Simulation summary

am-InGaZnO<sub>4</sub> with a surface OH concentration of 6.9 per nm², surface Ga atom (bonded to 5 O; 4.4 Å below the adsorbate-free surface's top heavy atom) beside intact adsorbed Pt(MeCp)Me3, coverage 0.86 × 10¹⁴ cm⁻² by r2SCAN ΔSCF on r2SCAN+rVV10 geometries (remark: its lab check passed, but had no case like this; one small patch, and a learned potential made the glass; the surface is metastable, as it has a lower form; partly dissociated, with a bond stretched by over 18%; a bond of the surface opens) => core-level Ga 2p3/2 binding-energy shift (relative to the substrate's own line) 0.30 eV, initial-state part of the Ga 2p3/2 shift (relative to the substrate's own line) 0.16 eV, final-state (screening) part of the Ga 2p3/2 shift (relative to the substrate's own line) 0.14 eV
bare GaN(10-10), surface Ga atom (bonded to 3 N, and to F of the adsorbate; 0.1 Å below the adsorbate-free surface's top heavy atom) beside intact adsorbed BF3, coverage 1.01 per nm² by r2SCAN ΔSCF on r2SCAN+rVV10 geometries (remark: its lab check passed, but had no case like this; partly dissociated, with a bond stretched by over 18%) => core-level Ga 2p3/2 binding-energy shift (relative to the substrate's own line) 0.47 eV, initial-state part of the Ga 2p3/2 shift (relative to the substrate's own line) 0.12 eV, final-state (screening) part of the Ga 2p3/2 shift (relative to the substrate's own line) 0.35 eV
bare β-Ga2O3(010), Ga atom (in C2H6Ga; bonded to 2 C, and to 2 O of the surface) of reacted GaMe3 (split into C2H6Ga (on O) and CH3 (on Ga)), coverage 0.73 per nm² by PBEsol ΔSCF on r2SCAN+rVV10 geometries (remark: not checked against measurements; the surface is metastable, as it has a lower form; other products may be lower) => core-level Ga 2p3/2 binding-energy shift (relative to Ga bonded to 3 C in gaseous GaMe3) -0.30 eV